formula; space group; functional; result
SrAg2Al10; Fmmm; DFT (r2SCAN); resistivity times mean free path along worst axis 17.9 ×10⁻¹⁶ Ω m²
Ba2Ag3Ga5; No. 115; DFT (r2SCAN); resistivity times mean free path along worst axis 43.0 ×10⁻¹⁶ Ω m²
Hf4ZrMnSb2; No. 140; DFT (r2SCAN); "resistivity times mean free path along worst axis 29.3 ×10⁻¹⁶ Ω m²; spin polarisation of current -40 %"
La6Au2C; No. 14; DFT (r2SCAN); resistivity times mean free path along worst axis 38.7 ×10⁻¹⁶ Ω m²
MnCo3Si4; No. 146; DFT (r2SCAN); "resistivity times mean free path along worst axis 611 ×10⁻¹⁶ Ω m²; spin polarisation of current 96 %"
In7Sn2Bi3; No. 10; r²SCAN+rVV10; resistivity times mean free path along worst axis 16.3 ×10⁻¹⁶ Ω m²
Y4PdPt3; Pmm2; DFT (r2SCAN); resistivity times mean free path along worst axis 28.3 ×10⁻¹⁶ Ω m²
Y3MgSc3Se8; No. 166; DFT (r2SCAN); resistivity times mean free path along worst axis 24.4 ×10⁻¹⁶ Ω m²